Computed values

compound	symmetry	case	theory	E_surf [J/m²]
Co21Ge2B6	Fm-3m	(111) surface	r2SCAN meta-GGA	2.2
Sc₅GeS₅ (101) surface	No. 12	-	r2SCAN+rVV10	0.8
TaNi4P2	P42/mnm	(201) surface, no spin	r2SCAN meta-GGA	2.0
Ca2Fe2N3	C2/m	(100) surface	r2SCAN meta-GGA	0.9
La₂ZnRhO₆ (010) surface	No. 14	-	r2SCAN meta-GGA	1.3
monoclinic LaTaO₄ (012) surface	-	-	r2SCAN meta-GGA	0.9
Sc6Ni2Cd	Immm	(100) surface, no spin	r2SCAN meta-GGA	1.3
Sr₅Bi₂O₂ (211) surface	No. 123	-	r2SCAN meta-GGA	0.7
Ti₂CuSb₃ (110) surface	No. 115	-	r2SCAN+rVV10	0.9
Mg₃IrO₆ (213̄4) surface	No. 148	-	r2SCAN meta-GGA	1.4
ordered inverse spinel Zn₂SnO₄ (001) surface	No. 91	-	r2SCAN meta-GGA	1.2
Sc₄Hf₃O₁₂ (111) surface	No. 2	-	r2SCAN meta-GGA	1.0